Crystal	Space group	Case	Functional	Remark	Result
amorphous gallium-zinc oxide (1:2 Ga:Zn)	-	O atom (neighbours Ga at 1.79 Å (which has 3 O), Zn at 1.94 Å (4 O), Zn at 1.97 Å (4 O); 2.81 Å from the defect) at an O vacancy (charge +1; the missing O was bonded to 1 Ga and 3 Zn; nearest metals Ga at 1.6 Å, Zn at 2.0 Å, Zn at 2.2 Å, Zn at 2.3 Å and Zn at 3.2 Å)	r2SCAN meta-GGA	not checked against measurements; a learned potential made the glass; this form is never the stable one in HSE06	¹⁷O a_iso -35.4 MHz; ¹⁷O hyperfine tensor eigenvalue closest to zero -19.6 MHz; intermediate-magnitude principal value of the ¹⁷O hyperfine tensor -19.9 MHz; oxygen-17 principal hyperfine parameter A of largest magnitude -66.6 MHz
Cu2O	Pn-3m	Bi on Cu's site	DD-RSH-CAM	this charge state isn't settled	nearest-neighbour Bi–O distance, charge state +1 2.32 Å; distance of the Bi atom from the lattice site, charge +1 0.00 Å; nearest-neighbour Bi–O distance, charge state 0 2.34 Å; distance of the Bi atom from the lattice site, charge 0 0.00 Å
diamond cubic silicon	Fd-3m	Nb interstitial (Nb_i), in its lowest form at each charge	HSE06 hybrid DFT	-	diagonal component of the isotropic elastic dipole tensor, P_11 = P_22 = P_33 (charge state +2, E_F at VBM, positive for lattice expansion) 7.4 eV
fluorinated monoclinic HfO2(001), with 7.6 bridging F per nm²	-	recoil ejection of O from the surface, kick along the outward normal to the O atom, which has 3 O-Hf bonds to the surface and lies 1.71 Å below the highest atom, 1.06 nm² cell at 0 K, one trajectory after a recoil of 12.16 eV	r2SCAN molecular dynamics	-	kinetic energy of O along the surface normal at t = 4.51 fs 11.27 eV; kinetic energy of O along the surface normal at t = 9.29 fs 9.50 eV; kinetic energy of O along the surface normal at t = 13.69 fs 7.41 eV; kinetic energy of O along the surface normal at t = 19.94 fs 4.86 eV; kinetic energy of O along the surface normal at t = 27.4 fs 3.57 eV; kinetic energy of O along the surface normal at t = 34.73 fs 2.51 eV
overlayer of CH3O on Si-terminated TiSi(210) (b < c < a setting)	-	0.97 nm² cell	rev-vdW-DF2	-	Φ at 9.2 adsorbates per nm² 2.96 eV; q_Bader per adsorbate (average, 9.2 nm⁻²) -0.68 e; Φ at 10.3 adsorbates per nm² 2.61 eV; q_Bader per adsorbate (average, 10.3 nm⁻²) -0.76 e
InGaZnO4 (amorphous, low density, 5.24 g/cm³)	-	O atom (bonded to 1 In, 1 Ga and 1 Zn; 2.71 Å from the defect) at an O vacancy (charge 0; the missing O was bonded to 1 In, 1 Ga and 1 Zn; nearest metals Zn at 1.6 Å, Ga at 1.8 Å, In at 2.5 Å, Zn at 2.6 Å and In at 3.1 Å)	r2SCAN meta-GGA	not checked against measurements; a learned potential made the glass; with the core hole its sign may differ	initial-state O 1s core-level shift (CLS) from the mean O binding energy in the defect-free film -0.06 eV; initial-state chemical shift of the O 1s XPS binding energy from the same atom's defect-free value -0.03 eV
three-pulse thermal ALD process for MoSi2 with MoBr4 first, SiCl4 second and H2 third on Si-terminated tetragonal MoSi2(112)	-	doses: 10 Pa for 2 s then 100 Pa for 10 s then 100 Pa for 10 s, with 5 s purges	a mean-field microkinetic model on r2SCAN+rVV10//rev-vdW-DF2 (worse than guessing on published processes)	this model missed its lab check; growth from the precursor alone may be false; some by-products' volatility is assumed; no growth of MoSi2; that may be false, as this functional puts deposition too far uphill; not yet steady; the outcome rests on a by-product's vapour pressure, which is very unsure	net per-cycle Mo growth at 400 °C 0.029 atoms/nm²; net per-cycle Si growth at 400 °C 0.0058 atoms/nm²
monoclinic Hf0.5Zr0.5O2, space group P21/c, with Y on 6.25% and Ta on 6.25% of cation sites	-	stress-free, one quasi-random Hf14Zr14Y2Ta2O64 cell	HSE06 on r2SCAN+rVV10 geometries	not checked against measurements	highest occupied electronic level measured from that of the polar Pca2_1 structure, with energies lined up at the anions 0.01 eV; conduction band minimum relative to that of the polar Pca21 phase (aligned at the anions) -0.17 eV